Calculated properties

| Compound | System | Theory | Remark | Result |
|---|---|---|---|---|
| clean Si$_{0.5}$Ge$_{0.5}$(001)-(2×1), coherently strained to the Si lattice constant (−2.0%) | reaction P (adatom) + Si (top layer) → P (top layer) + Si (adatom) (an adatom's exchange into the top layer), 2.36 nm² cell | RPBE//r²SCAN+rVV10 | not checked against measurements; one random arrangement of the alloy | activation barrier 0.95 eV; reverse barrier 0.95 eV; overall barrier (largest rise from any state to a later one) 0.95 eV |
| beta-Si$_{3}$N$_{4}$ | titanium–vacancy complex (Ti$_{Si}$–V$_{N}$), charge 0, spin 1/2, on the N site with 3 Si at a mean 1.73 Å, about Cs symmetry, nucleus: Ti with 4 N at 1.91 to 2.75 Å, part of the defect and with the most spin | DD-PBE0 on HSE06 geometries | - | net spin on the atom (in its Voronoi cell) 0.628 electrons |
| Ca and Ti co-doped wurtzite AlN (16.7% and 16.7% of cation sites, respectively) | (0001) film at -2% biaxial strain, one quasi-random Al32Ca8Ti8N48 cell | r²SCAN+rVV10 | - | mean Bader charge of Al 2.49 e; mean Bader charge of Ca 1.42 e; mean Bader charge of Ti 2.01 e; mean Bader charge of N -2.23 e |
| amorphous HfO$_{2}$ film surface with an areal OH density of 6.7/nm² | reaction O-[C5H13O2Si]* + MoO2Cl2 → O-MoOCl2(O[C5H13O2Si])* at a full inhibitor layer of trimethoxy(propyl)silane (bound by Si(nPr)(OMe)3 + H* → SiC5H13O2* + CH4O; 2.5 per nm²), 1.19 nm² cell | HSE06-D3(BJ)//r²SCAN+rVV10 | not checked against measurements; one patch of a glass that a learned potential made | reaction energy (from the separated reactants to the adsorbed products) -0.40 eV |
| an isolated pair of neutral Br and Te atoms | lowest electronic state found, head-on collision, by centre-of-mass energy | scalar-relativistic CCSD(T) | not checked against measurements | distance of closest approach (at 1 eV) 1.981 Å; distance of closest approach (at 3 eV) 1.894 Å; distance of closest approach (at 10 eV) 1.719 Å; distance of closest approach (at 30 eV) 1.492 Å; distance of closest approach (at 100 eV) 1.195 Å; distance of closest approach (at 300 eV) 0.930 Å |
| adsorbed MoF on Mo(110) with preadsorbed I at 6.2 atoms/nm² | 1.12 nm² cell | rev-vdW-DF2 | this method missed its lab check on clean surfaces | formation energy (against Mo(s), HF(g) and H2(g)) 0.23 eV; change in adsorption energy from the clean surface (positive if weaker) 0.57 eV |
| m-ZrO$_{2}$ | lanthanum substituting for zirconium (La$_{Zr}$), charge +1, spin 1, about C1 symmetry | HSE06 | a lower, rearranged state exists | net spin on all the La atoms 0.04 electrons; net spin on all the O atoms 2.04 electrons; net spin on all the Zr atoms -0.07 electrons |
| hydroxylated β-Ga$_{2}$O$_{3}$(010) slab with initial terminal and bridging OH densities of 5.8 and 5.8 nm⁻², respectively, and F in place of 2.9 OH per nm² | 1.37 nm² cell | r²SCAN+rVV10 | from a provisional projection | mean ICOHP of the intact back bonds to O before the modification (surface Ga bonded to 1 F of the added atoms) -4.82 eV; mean ICOHP of the intact back bonds to O after the modification (surface Ga bonded to 1 F of the added atoms) -4.86 eV |
| HfO$_{2}$, antipolar o-phase (Pbca), Si on 6.25% of cation sites, 3.12% of O sites vacant and uncompensated | stress-free, one quasi-random Hf30Si2O62 cell | PBEsol | not checked against measurements | calculated band gap (counting any defect levels) 1.43 eV |
| the gas-phase reaction Co(EtCp)2 → Co(EtCp) + EtCp | - | a collision-limit estimate on PBE0-D3(BJ) | not checked against measurements; a ground state's spin is unsure | log10 of an upper bound on the high-pressure rate constant in s⁻¹ (200 °C) -17.0; log10 of an upper bound on the high-pressure rate constant in s⁻¹ (300 °C) -10.3; log10 of an upper bound on the high-pressure rate constant in s⁻¹ (400 °C) -5.7 |
| GaMe adsorbed on hydroxylated α-Al2O3(0001), with 15.3 bridging OH per nm² | coverage 0.73 per nm², intact | r²SCAN+rVV10 | - | net Bader charge on the adsorbate 0.04 e; vacuum level shift on adsorption 0.52 eV |
| amorphous In-Ga mixed oxide with a molar In-to-Ga ratio of 1:2 | nearest metal to an H on metal at interstitial H (charge -1) | HSE06 ΔSCF on r²SCAN geometries | not checked against measurements; a learned potential made the glass; some sites include a lasting rearrangement of the glass; most sites probably have a lower form | scatter (1σ) of the core-level Ga 2p binding-energy shift (over 4 sites where that is Ga) 0.27 eV; scatter (1σ) of the core-level In 3d binding-energy shift (over 4 sites where that is In) 0.45 eV |